Calculated properties

rhombohedral Zr2W2C3 (space group #160), neutral interstitial C, 28-atom cell; r2SCAN+SOC; DOS near E_F (about ±0.4 eV) 0.326 states/eV per atom
orthorhombic AgTaS3 (space group #63), P at the S position (4-fold site), 16.7% P; r2SCAN (remark: doubtful); DOS near E_F (about ±0.4 eV) 0.243 states/eV per atom
monoclinic HfPt2Se2S3Te (space group #8); PBE+D3(BJ) (remark: doubtful); DOS near E_F (about ±0.4 eV) 0.193 states/eV per atom
Ir3In (space group Pm-3m), Zn substituting for In, 1 in 8; PBEsol; DOS near E_F (about ±0.4 eV) 0.981 states/eV per atom
hexagonal SrPtSb (space group #187); r2SCAN; DOS near E_F (about ±0.4 eV) 0.461 states/eV per atom; maximum zone-centre vibrational frequency of the computational cell 196.6 cm-1
monoclinic Ti3WSi8 (space group #5), neutral O at an interstitial site, 36-atom cell; PW91+U; DOS near E_F (about ±0.4 eV) 0.364 states/eV per atom
Zr2Al (space group I4/mcm), neutral N interstitial, 24-atom cell; r2SCAN+SOC; DOS near E_F (about ±0.4 eV) 0.856 states/eV per atom
tetragonal MgCu (space group #99), neutral Cu vacancy defect (14-fold site), 24-atom cell; PBE; DOS near E_F (about ±0.4 eV) 0.316 states/eV per atom
cubic Sr2CoH6 (space group #225), In at the Sr position, 1 in 8; PBE; DOS near E_F (about ±0.4 eV) 0.185 states/eV per atom
orthorhombic RhNi4 (space group #71); PBE; DOS near E_F (about ±0.4 eV) 1.485 states/eV per atom; spin polarisation near the Fermi level -42.91 %; max. atomic spin moment m_s 0.727 Bohr magnetons
In2GaSb3 (space group P3m1), neutral Ga-on-In antisite (site 2 of 2), under +2% of biaxial strain in the (0001) plane ({111} on the underlying cubic axes), 24-atom cell; LDA (remark: doubtful); DOS near E_F (about ±0.4 eV) 0.072 states/eV per atom
hexagonal Co5Cu (space group #189); PBEsol; DOS near E_F (about ±0.4 eV) 0.890 states/eV per atom; spin polarisation near the Fermi level -58.64 %; max. atomic spin moment m_s 1.593 Bohr magnetons
fcc Ir (space group #225); PBE; DOS near E_F (about ±0.4 eV) 0.936 states/eV per atom
tetragonal Cu2NF (space group #115); PBEsol; DOS near E_F (about ±0.4 eV) 0.367 states/eV per atom
IrCo2NiAl4 (space group Pmmm); PBEsol; DOS near E_F (about ±0.4 eV) 0.449 states/eV per atom; spin polarisation near the Fermi level 7.47 %; max. atomic spin moment m_s 0.307 Bohr magnetons
rhombohedral SrAg4AsSb (space group #160); PBEsol; DOS near E_F (about ±0.4 eV) 0.156 states/eV per atom
TiMoN2 (space group Pmm2); LDA; DOS near E_F (about ±0.4 eV) 0.150 states/eV per atom
tetragonal TiN (space group #139); BLYP; DOS near E_F (about ±0.4 eV) 0.435 states/eV per atom
tetragonal TiHfCN (space group #119), vanadium at the Ti position, 1 in 8; r2SCAN+rVV10; DOS near E_F (about ±0.4 eV) 0.289 states/eV per atom
cubic Se (space group #221), substitutional I, 1 in 64; r2SCAN; DOS near E_F (about ±0.4 eV) 0.499 states/eV per atom
tetragonal In2NAs (space group #115); PBEsol (remark: doubtful); DOS near E_F (about ±0.4 eV) 0.157 states/eV per atom
orthorhombic ordered LuAl0.5Ga0.5B4 (space group #38); SCAN (remark: doubtful); DOS near E_F (about ±0.4 eV) 0.113 states/eV per atom
cubic Sc8Al7Au (space group #227), far pair; r2SCAN; DOS near E_F (about ±0.4 eV) 0.589 states/eV per atom
Ba2CaPbO (space group P4/mmm); SCAN; DOS near E_F (about ±0.4 eV) 0.202 states/eV per atom
cubic ordered Hf0.25Zr0.75N (space group #221); PBEsol; DOS near E_F (about ±0.4 eV) 0.307 states/eV per atom
orthorhombic Ti2MoCo2Si3 (space group #63); r2SCAN; DOS near E_F (about ±0.4 eV) 0.485 states/eV per atom; ΔE_mix vs. Cmcm Ti3Co2Si3 and Cmcm Mo3Co2Si3 -61.44 meV atom⁻¹
L12 AuCu3 (space group #221), neutral Cu vacancy defect, 32-atom cell; PBE; DOS near E_F (about ±0.4 eV) 0.301 states/eV per atom
Ag5InSn2 (space group Pmm2); PBE; DOS near E_F (about ±0.4 eV) 0.303 states/eV per atom
orthorhombic HfNbN2 (space group #51); LDA; DOS near E_F (about ±0.4 eV) 0.404 states/eV per atom
orthorhombic ordered In0.25Ga0.75 (space group #47); PBEsol; DOS near E_F (about ±0.4 eV) 0.416 states/eV per atom
rhombohedral CoNiSi4 (space group #166); PBEsol; DOS near E_F (about ±0.4 eV) 0.196 states/eV per atom
orthorhombic CaCu2Pt3 (space group #65); r2SCAN; DOS near E_F (about ±0.4 eV) 0.557 states/eV per atom; ΔE_mix vs. P6/mmm CaCu5 and P6/mmm CaPt5 -107.3 meV atom⁻¹